{"compound": "ordered Na0.5Li0.5Ta0.25Nb0.75O3", "space_group": "R3", "method": "r2SCAN+D3(BJ)", "electron effective mass m* [m₀]": 1.48}
{"compound": "Zn2Cs2B2AsP3O16", "space_group": "P1", "method": "DFT (LDA)", "electron effective mass m* [m₀]": 0.70}
{"compound": "In5GaSe6", "space_group": "Cm", "method": "DFT (LDA)", "remark": "doubtful: the gap is so narrow that the bands may be inverted", "electron effective mass m* [m₀]": 0.06}
{"compound": "ordered Sc0.8In0.2N", "space_group": "C2/m", "method": "DFT (LDA)", "electron effective mass m* [m₀]": 0.41}
{"compound": "ZrTiO4", "space_group": "I41/a", "method": "DFT (PBE)", "electron effective mass m* [m₀]": 2.00}
{"compound": "ScAlO3", "space_group": "R3c", "method": "DFT (PBE)", "remark": "doubtful", "electron effective mass m* [m₀]": 2.84}
{"compound": "ordered In0.5Al0.5As0.5P0.5", "space_group": "Cm", "method": "PBEsol+D3(BJ)", "electron effective mass m* [m₀]": 0.10}
{"compound": "LaCsNF", "space_group": "R3m", "method": "RPBE", "electron effective mass m* [m₀]": 0.68}
{"compound": "TaAlPbBaO6", "space_group": "F-43m", "method": "DFT (r2SCAN)", "electron effective mass m* [m₀]": 0.47}
{"compound": "Cs3P2Br4Cl5", "space_group": "P1", "method": "DFT (PBEsol)", "remark": "doubtful", "electron effective mass m* [m₀]": 0.48}
{"compound": "ZnAl2Se4", "space_group": "C2", "method": "mBJ", "electron effective mass m* [m₀]": 0.26}
{"compound": "ordered In0.8Ga0.2P", "space_group": "R3m", "method": "DFT (r2SCAN)", "electron effective mass m* [m₀]": 0.10}
{"compound": "ordered Si1.5Ge1.5N4", "space_group": "R-3m", "method": "GLLB-SC", "electron effective mass m* [m₀]": 0.37}
{"compound": "PtCs2Cl3F3", "space_group": "Fmm2", "method": "r2SCAN+SOC", "remark": "doubtful", "electron effective mass m* [m₀]": 1.19}
{"compound": "GaMg2AgSe4", "space_group": "Pmn2_1", "method": "DFT (r2SCAN)", "electron effective mass m* [m₀]": 0.18}
{"compound": "GeSb2SeTe3", "space_group": "R3m", "method": "DFT (LDA)", "remark": "doubtful: the gap is so narrow that the bands may be inverted", "electron effective mass m* [m₀]": 0.12}